gaseous TiCl2(SMe), name: dichloro(methanethiolato)titanium by ωB97M-V//ωB97X-D3(BJ) (remark: not checked against measurements) -> adiabatic electron affinity 1.98 eV
silicon (Si), substitutional Au paired with substitutional N, charge +1, Cs symmetry, local vibrational mode: the 2nd highest of 2 by r2SCAN -> harmonic wavenumber 638 cm-1, harmonic wavenumber (64-site cell, one k-point) 640 cm-1, harmonic wavenumber (¹⁵N in place of ¹⁴N at the defect's N) 622 cm-1, harmonic wavenumber (³⁰Si in place of ²⁸Si at a Si 1.86 Å from the defect's N) 636 cm-1
the gas-phase dissociative ionization e⁻ + AlCpH → AlH + Cp⁺ + 2 e⁻ by B2GP-PLYP-D3(BJ)//ωB97X-D3(BJ) (remark: not checked against measurements) -> thermochemical threshold energy at 0 K 10.34 eV
Br adsorbed on clean NiAl(110), coverage 13.0 nm⁻², removal of one surface atom as Ni(g), surface area of 0.92 nm² per cell by rev-vdW-DF2//r²SCAN+rVV10 (remark: not checked against measurements; a rebuilt layer, which a real surface needn't reach; an upper bound) -> removal energy (at the easiest site found, with any ligands taken from the surface) 5.30 eV
β-Si3N4(0001) (6.0 NH2/nm², 6.0 NH/nm²), Ru atom (in C7H9Ru; bonded to 5 C, and to 2 N of the surface) of the adsorbed product of the step N-H* + Ru(EtCp)2 → N-Ru(EtCp)* + EtCpH, surface concentration Γ = 0.67 nm⁻² by r²SCAN on r²SCAN+rVV10 geometries (remark: the product may have lower forms) -> Bader charge of Ru (ground state) 0.67 e, Bader charge of Ru (with the core hole, counting its charge) 0.49 e, adsorbate's gain of Bader electrons with the core hole (which overstates the charge transfer) 0.48
interstitial O in non-crystalline In-Ga oxide of metal ratio In:Ga = 1:5, at a site where it rests at charge 0 as a peroxide ion, with O bonded to Ga at 1.88 Å, In at 2.13 Å, and O bonded to Ga at 1.86 Å by r2SCAN (remark: a learned potential made the glass; not checked against measurements, and a related check on crystals missed; a single hole may be bound too weakly; one site in one model; includes a lasting rearrangement of the glass) -> transition level below conduction band (-1/-2) 1.44 eV, transition level above valence band (-1/-2) 0.61 eV
Al/Co-terminated CoAl(110) with adsorbed COOH by rev-vdW-DF2 -> net Bader charge on the adsorbate -0.81 e, work function change on adsorption (one adsorbate per 0.91 nm²) -0.06 eV, highest harmonic wavenumber of the adsorbate 3577 cm-1
low-density non-crystalline InGaZnO4 (mass density 5.24 g/cm³), In atom (bonded to 6 O at 2.10 to 2.26 Å), non-defective cell, melt-quench realization 3 by r2SCAN (remark: such values missed their lab check, which had only other elements; a learned potential made the glass; the sign means little, as η is near 1) -> quadrupole coupling C_Q of ¹¹⁵In -151 MHz, field-gradient asymmetry η 0.90
interstitial H in non-crystalline Ga-Zn oxide of metal ratio Ga:Zn = 5:1, charge -1, H coordinated to Ga at 1.56 Å, nearest-neighbour O of H at 2.55 Å by r2SCAN (remark: a learned potential made the glass; this method's wavenumbers just missed their lab check) -> highest harmonic wavenumber of H 1928 cm-1, Bader charge of H -0.40 e
bare (10-10) face of AlN, surface Al atom (bonded to 3 N, and to Cl of the adsorbate; level with the adsorbate-free surface's top heavy atom) beside reacted AlMe2Cl (split into CH3AlCl (on Al and N) and CH3 (on Al)), surface concentration Γ = 1.08 nm⁻² by r²SCAN ΔSCF on r²SCAN+rVV10 geometries (remark: its lab check passed, but had no case like this; other products may be lower) -> core-level Al 2p3/2 binding-energy shift (relative to the substrate's own line) 0.65 eV, initial-state part of the Al 2p3/2 shift (relative to the substrate's own line) 0.53 eV, final-state (screening) part of the Al 2p3/2 shift (relative to the substrate's own line) 0.12 eV
tetragonal (P42/nmc) ZrO2 with Ca on 3.12% of the cation sites and compensating vacancies on 1.56% of the O sites, clamped to the polar phase's (111) plane at -1% biaxial strain, in its own lowest orientation, one quasi-random Zr31CaO63 cell by LDA (remark: the same calculation in r2SCAN+rVV10 missed its lab check) -> energy relative to the polar Pca21 film -10.7 meV per formula unit
germanium dangling bond with three germanium neighbors after hydrogen addition, close to the interface of HfO2 with Ge(001), interface 1 (HfO2 on the upper Ge(001) face), 0.4 Å into the Ge by r2SCAN (remark: one site in one model; this method missed its lab check) -> Ge-H bond length (charge state 0) 1.517 Å, harmonic Ge-H stretch wavenumber (charge state 0) 2129 cm-1, anharmonic Ge-H stretch wavenumber (charge state 0) 2022 cm-1, harmonic Ge-D stretch wavenumber (charge state 0) 1516 cm-1, anharmonic Ge-D stretch wavenumber (charge state 0) 1463 cm-1
gas-phase reaction InCp + HF → InF + CpH by ωB97M(2)//PBE0-D3(BJ) (remark: not checked against measurements) -> reaction enthalpy at 298 K 16.8 kJ/mol
substitutional fluorine impurity (F_O) in an amorphous oxide of In and Zn in the atomic ratio 2:1, fourfold oxygen site, bonds before substitution 2.11, 2.14 and 2.16 Å to In and 2.39 Å to Zn, ε_F at the CBM, ½F2 and ½O2 as references by HSE06 (relaxed in HSE06) (remark: a learned potential made the glass; not checked against measurements; one site in one model; includes a lasting rearrangement of the glass) -> formation energy (charge -1) 0.00 eV
second transition state in the aqueous cleavage of the Si-N bond of Si(NHSiH3)2F-NHSiH3 (a cluster model of silicon nitride) by H2O2 (keeping its O-O bond), 3 further explicit waters, etchant at 1 mol/L, associative path; at this point: H transfer by B3LYP-D4/C-PCM -> Si-N distance (bond to the leaving group) 1.737 Å, magnitude of the imaginary frequency 278 cm-1
CH4 on bare, buckled-dimer Si0.5Ge0.5(100) with p(2×2) periodicity, non-dissociative adsorption, θ = 0.82 nm⁻² by rev-vdW-DF2//r²SCAN+rVV10 (remark: the same calculation in r2SCAN+rVV10 missed its lab check; one random arrangement of the alloy) -> adsorption energy (negative if bound) -0.17 eV